Hf₂WTiSi₄ (hafnium tungsten titanium silicide) (space group No. 25)
functional: PBEsol
remark: without LO-TO splitting
highest zone-center phonon frequency: 400 cm⁻¹

intermetallic CdZn₂Ga (space group No. 123)
functional: PET-MAD-S 1.6 (machine-learned potential)
remark: without LO-TO splitting
highest zone-center phonon frequency: 223 cm⁻¹

intermetallic Pd₈Al (space group No. 139)
functional: GFN1-xTB (tight binding)
remark: without LO-TO splitting
highest zone-center phonon frequency: 180 cm⁻¹

intermetallic Cu₃Ag (space group No. 139)
functional: MACE-MPA-0 (machine-learned potential)
remark: without LO-TO splitting
highest zone-center phonon frequency: 206 cm⁻¹

RhBiSe (rhodium bismuth selenide) (space group No. 198), pressurized to 10 GPa
functional: r2SCAN
remark: without LO-TO splitting
highest zone-center phonon frequency: 254 cm⁻¹

In5PAsSb3 (space group Imm2)
functional: PBEsol
remark: without LO-TO splitting
highest zone-center phonon frequency: 276 cm⁻¹

PbCdTeO₆ (space group No. 149)
functional: HSE06
remark: without LO-TO splitting
highest zone-center phonon frequency: 695 cm⁻¹

Hg₃Mg₂Se₃Te₂ (space group No. 160), (0001) biaxial strain, ε∥ = +3%, ε⊥ = 0
functional: PET-OMAD-S+D3(BJ) (machine-learned potential)
remark: without LO-TO splitting
highest zone-center phonon frequency: 291 cm⁻¹

NaAgF2 (space group P21/m), +2% uniaxial strain along [100], other dimensions held
functional: r2SCAN+D3(BJ)
remark: without LO-TO splitting
highest zone-center phonon frequency: 314 cm⁻¹

MgCrBr₆ (magnesium chromium bromide) (space group No. 148)
functional: HSE06
remark: without LO-TO splitting
highest zone-center phonon frequency: 244 cm⁻¹

MgH₄O₂Cl₂ (space group No. 12)
functional: r2SCAN+D3(BJ)
remark: without LO-TO splitting
highest zone-center phonon frequency: 3605 cm⁻¹

intermetallic PtIr₂ (space group No. 164)
functional: PBEsol
remark: without LO-TO splitting
highest zone-center phonon frequency: 190 cm⁻¹